Simulation summary

When a C vacancy (charge -2; 6.4 Å into the 4H-SiC from the interface at the Si face (0001) of 4H-SiC; nearest its centre are Si at 1.2 Å, Si at 1.9 Å and Si at 1.9 Å) in a stack of SiO₂ on 4H-SiC(0001) and (000-1) is calculated with PBEsol on HSE06 geometries (remark: atoms' shifts narrowly missed their lab check; one small model of the interface), the initial-state C 1s binding-energy shift caused by the defect (mean over 5 atoms 3.2 Å from the defect's centre) is -0.89 eV and the initial-state Si 2p binding-energy shift caused by the defect (one atom 3.2 Å from the defect's centre) is -0.92 eV.